Within r2SCAN, a random solid solution of ZnSe0.071O0.929 (space group P6_3mc, no. 186) is found to have an E_mix of 43.3 meV/atom, a regular solution parameter Ω of 1.306 eV per shared site, a theoretical density of 5.76 g cm⁻³ and a V/V_Vegard − 1 of -0.5 %.
Within r2SCAN, barium cuprate(0 0 1) surface (space group Cmcm, no. 63) (BaCuO2 termination above BaCuO2, pattern: 1 of 2 that end so, from the bulk band edges) is found to have an E_vac − E_CBM of 2.62 eV.
Within r2SCAN+rVV10 with HSE06 band edges, a vacant Al site (Va(Al)) in Cu2InAlTe4 (space group I-4, no. 82) (at the defect's most favorable μ limit) is found to have an E_f(q = 0, EF = E_VBM) of 2.09 eV, an E_f(q = -1, EF = E_VBM) of 2.19 eV, an E_f(q = -2, EF = E_VBM) of 2.61 eV and an E_f(q = -3, EF = E_VBM) of 3.38 eV.
Within HSE06, CaNb2F12 (space group C2, no. 5) is found to have a calculated band gap of the monolayer of 7.84 eV.
The (Hg_Tb + Tb_Hg) defect complex in TbHg (space group Pm-3m, no. 221) (charge: 0) was studied in r2SCAN, where its formation energy of a pair of neighbouring anti-site defects equals 1.94 eV.
Within HSE06, aluminum tantalate(4 0 -1) surface (space group C2/m, no. 12) (2 O termination above Ta, from the bulk band edges) is found to have an ionization potential (IP) of 8.51 eV.
Within r2SCAN, La2Si3O9(1 0 0) surface (space group C2/m, no. 12) (O termination above LaO, from the bulk band edges) is found to have an E_vac − E_CBM of 1.27 eV.
Within HSE06, the (010) surface of CsEuBr3 (space group Pnma) (ending in CsBr over Br, from the bulk band edges) is found to have an ionization potential (IP) of 4.23 eV.